Calculated properties

Task: estimate the harmonic transition-state theory on optB88-vdW//rev-vdW-DF2 result for Mo(C6H6)2* dissociation into Mo(C6H6)* and C6H6* on H-precovered Mo(110) (4.6 H/nm²) (1.75 nm² cell) (remark: the same calculation in rev-vdW-DF2 missed its lab check on clean surfaces' barriers; a lower path, on which other bonds change too, may exist; the path may rise further; any barrier to entering the layer is left out; only an estimate, as no saddle converged; may be too fast, as any rise to the separated fragments isn't counted).
Answer: log10 of the reactive sticking probability at 300 °C, assuming no blocking by the layer 0.0

Task: estimate the harmonic transition-state theory on rev-vdW-DF2 result for SiH4(ads) → SiH3(ads) + H(ads) on MoSi2(112) (tetragonal, Si termination, O precoverage 7.3 nm⁻²) (1.24 nm² cell) (remark: this method missed its lab check on clean surfaces' barriers; the layer has a lower arrangement that the search missed; the surface itself rearranges; counts from the reactant's rearranged layer; may include a further rebuilding of the surface).
Answer: log10 of the reactive sticking probability at 300 °C, assuming no blocking by the layer -5.8

Task: estimate the harmonic transition-state theory on r2SCAN+rVV10//rev-vdW-DF2 result for the reaction Ru(CH2CHCHCH2)(PhEt)* → Ru(CH2CHCHCH2)* + PhEt* on Ru(0001) precovered with 3.8 NH per nm² (1.59 nm² cell, PhEt: ethylbenzene) (remark: the same calculation in rev-vdW-DF2 missed its lab check on clean surfaces' barriers; may be too fast, as any rise to the separated fragments isn't counted).
Answer: log10 of the reactive sticking probability at 300 °C, assuming no blocking by the layer 0.0

Q: What does harmonic transition-state theory on rev-vdW-DF2 give for AlH2Cl* dissociation to AlH2* + Cl* at the (111) surface of iridium (remark: this method missed its lab check on barriers; the barrier may be far too high, as the path may not begin at the reactant's lowest pose)?
A: The log10 of the reaction probability per incident gas molecule at 300 °C is 0.0.